Simulation summary

Formula  Space group  Theory  Result
MgZnBe2Se4  I-4, #82  r2SCAN meta-GGA  ρ 4.278 g cm⁻³; nearest-neighbor distance averaged over all atoms 2.314 Å; a-axis length 5.534 Å; lattice constant c 10.74 Å; mean nearest-neighbour (NN) distance of magnesium for a coordination number of 4 2.541 Å; mean nearest-neighbour (NN) distance of zinc for a coordination number of 4 2.467 Å
Al4N3P  Pm, #6  PET-MAD-S 1.6+D3(BJ) (machine-learned potential)  average volume per atom 12.4 Å^3/atom